Ge4SSeTe2 (P21/m, #11), 2D sheet, 1 layer / rev-vdW-DF2 / average nearest-neighbour interatomic distance 2.611 angstrom / separation of the outermost nuclei along the surface normal 8.608 angstrom / lattice parameter along the a axis 4.048 angstrom / cell parameter along the b axis 8.566 angstrom
lead zirconate titanate 50/50 (Amm2, #38), (010)-oriented surface, 12.0 Å film / PBEsol / average nearest-neighbour interatomic distance 2.033 angstrom / film thickness measured between the outermost atomic centers 11.65 angstrom / min. internuclear distance 1.757 angstrom
YCuAs2 (P4/nmm), (100) surface, 3.9 Å film / PBEsol / average nearest-neighbour interatomic distance 2.543 angstrom / film thickness measured between the outermost atomic centers 3.398 angstrom / min. internuclear distance 2.419 angstrom
B8C4Te3Se, 2D sheet / PBEsol / average nearest-neighbour interatomic distance 1.778 angstrom / separation of the outermost nuclei along the surface normal 3.117 angstrom / lattice parameter along the a axis 6.034 angstrom / average distance from Te to its 3 nearest neighbors 2.229 angstrom / average distance from Se to its 3 nearest neighbors 1.991 angstrom
ZrSnSe3S, 2D sheet / PBEsol / average nearest-neighbour interatomic distance 2.634 angstrom / separation of the outermost nuclei along the surface normal 3.230 angstrom / lattice parameter along the a axis 7.438 angstrom / cell parameter along the b axis 13.17 angstrom / average distance from S to its 3 nearest neighbors 2.585 angstrom / average distance from Se to its 3 nearest neighbors 2.700 angstrom
LaY4N5 (R-3m, #166), (11-20)-oriented surface, 7.0 Å film / PBE / average nearest-neighbour interatomic distance 2.237 angstrom / film thickness measured between the outermost atomic centers 5.645 angstrom / min. internuclear distance 2.184 angstrom
Hg2ZnS2Se (P3m1, #156), (11-20)-oriented surface, 10.4 Å film / PBE / average nearest-neighbour interatomic distance 2.464 angstrom / film thickness measured between the outermost atomic centers 9.144 angstrom / min. internuclear distance 2.309 angstrom
B4 zinc(II) oxide, (10-10)-oriented surface, 11.2 Å film / r2SCAN / average nearest-neighbour interatomic distance 1.923 angstrom / film thickness measured between the outermost atomic centers 9.372 angstrom / min. internuclear distance 1.851 angstrom
Zr3SnS8 (P-3m1, #164), 2D sheet, 1 layer / PBE+D3(BJ) / average nearest-neighbour interatomic distance 2.570 angstrom / separation of the outermost nuclei along the surface normal 2.953 angstrom / lattice parameter along the a axis 7.321 angstrom
β-potassium bismuth disulfide, (10-10)-oriented surface, 6.0 Å film / r2SCAN / average nearest-neighbour interatomic distance 2.715 angstrom / film thickness measured between the outermost atomic centers 6.067 angstrom / min. internuclear distance 2.446 angstrom
PtNiSi2 (Pmc21, #26), (010)-oriented surface, 11.6 Å film / PBEsol / average nearest-neighbour interatomic distance 2.313 angstrom / film thickness measured between the outermost atomic centers 10.26 angstrom / min. internuclear distance 2.262 angstrom
CdInAlO4 (R3m, #160), (11-20)-oriented surface, 5.0 Å film / PBE / average nearest-neighbour interatomic distance 1.955 angstrom / film thickness measured between the outermost atomic centers 3.940 angstrom / min. internuclear distance 1.776 angstrom
Cd2HgS2Se (P3m1, #156), (11-20)-oriented surface, 8.6 Å film / PBE / average nearest-neighbour interatomic distance 2.535 angstrom / film thickness measured between the outermost atomic centers 7.092 angstrom / min. internuclear distance 2.501 angstrom
Ta2NbSi6 (C222, #21), (001)-oriented surface, 13.2 Å film / PBE / average nearest-neighbour interatomic distance 2.594 angstrom / film thickness measured between the outermost atomic centers 11.20 angstrom / min. internuclear distance 2.541 angstrom
CuAl2-type iron digermanide, (101)-oriented surface, 3.7 Å film / PBEsol (remark: not the ground state) / average nearest-neighbour interatomic distance 2.391 angstrom / film thickness measured between the outermost atomic centers 2.062 angstrom / min. internuclear distance 2.391 angstrom
PtSn4 (Ccce, #68), (110)-oriented surface, 8.5 Å film / PBE / average nearest-neighbour interatomic distance 2.729 angstrom / film thickness measured between the outermost atomic centers 7.495 angstrom / min. internuclear distance 2.700 angstrom
TaWC (P3m1, #156), (11-20)-oriented surface, 9.2 Å film / PBEsol / average nearest-neighbour interatomic distance 2.101 angstrom / film thickness measured between the outermost atomic centers 7.728 angstrom / min. internuclear distance 2.036 angstrom
CaHfO2Te (I4mm, #107), (100)-oriented surface, 3.8 Å film / PBE / average nearest-neighbour interatomic distance 2.216 angstrom / film thickness measured between the outermost atomic centers 3.091 angstrom / min. internuclear distance 1.875 angstrom
CuAuSn (I4/mmm), (001) surface, 12.8 Å film / PBEsol / average nearest-neighbour interatomic distance 2.703 angstrom / film thickness measured between the outermost atomic centers 10.47 angstrom / min. internuclear distance 2.641 angstrom
Ga3Sn (Cm, #8), (010)-oriented surface, 10.5 Å film / PBE / average nearest-neighbour interatomic distance 2.591 angstrom / film thickness measured between the outermost atomic centers 7.634 angstrom / min. internuclear distance 2.532 angstrom
tetrapalladium sulfide (P-421c, #114), (100)-oriented surface, 10.2 Å film / r2SCAN / average nearest-neighbour interatomic distance 2.309 angstrom / film thickness measured between the outermost atomic centers 9.154 angstrom / min. internuclear distance 2.261 angstrom
BaCd2P2 (P-3m1), (10-11) surface, 3.4 Å film / r2SCAN / average nearest-neighbour interatomic distance 2.699 angstrom / film thickness measured between the outermost atomic centers 1.311 angstrom / min. internuclear distance 2.566 angstrom
PdSb2 (Pa-3), (001) surface, 6.5 Å film / PBEsol / average nearest-neighbour interatomic distance 2.562 angstrom / film thickness measured between the outermost atomic centers 4.373 angstrom / min. internuclear distance 2.557 angstrom
ordered Hf0.5Ti0.5N (Pmmn, #59), (001)-oriented surface, 12.5 Å film / PBE / average nearest-neighbour interatomic distance 2.144 angstrom / film thickness measured between the outermost atomic centers 10.65 angstrom / min. internuclear distance 2.068 angstrom
Ge3Si2C (Cm, #8), (010)-oriented surface, 7.2 Å film / PBEsol / average nearest-neighbour interatomic distance 2.049 angstrom / film thickness measured between the outermost atomic centers 6.202 angstrom / min. internuclear distance 1.794 angstrom
ordered SnS0.5Se1.5 (C2/m, #12), 2D sheet, 2 layers / PBE+D3(BJ) / average nearest-neighbour interatomic distance 2.656 angstrom / separation of the outermost nuclei along the surface normal 9.347 angstrom / mean spacing of neighbouring layers 5.987 angstrom
HfMoSi (Pnma, #62), (100)-oriented surface, 6.9 Å film / PBEsol / average nearest-neighbour interatomic distance 2.544 angstrom / film thickness measured between the outermost atomic centers 5.729 angstrom / min. internuclear distance 2.408 angstrom
Ge2STe (R3m), (11-20) surface, 8.0 Å film / PBEsol / average nearest-neighbour interatomic distance 2.533 angstrom / film thickness measured between the outermost atomic centers 6.347 angstrom / min. internuclear distance 2.426 angstrom
indium(II) telluride (C2/m, #12), (110)-oriented surface, 8.3 Å film / PBEsol / average nearest-neighbour interatomic distance 2.903 angstrom / film thickness measured between the outermost atomic centers 7.519 angstrom / min. internuclear distance 2.888 angstrom
Li2MgPb (P63/mmc, #194), (0001)-oriented surface, 13.0 Å film / PBEsol / average nearest-neighbour interatomic distance 2.834 angstrom / film thickness measured between the outermost atomic centers 11.05 angstrom / min. internuclear distance 2.731 angstrom
GaAs, (10-10) film, about 10 Å thick, with P for the outermost As / LDA / average nearest-neighbour interatomic distance 2.354 angstrom / separation of the outermost nuclei along the surface normal 8.126 angstrom / nearest-neighbour distance from a substitution site to the rest of the slab 2.245 angstrom
RuNi7Si4 (C2/m, #12), (100)-oriented surface, 10.1 Å film / PBEsol / average nearest-neighbour interatomic distance 2.289 angstrom / film thickness measured between the outermost atomic centers 9.725 angstrom / min. internuclear distance 2.234 angstrom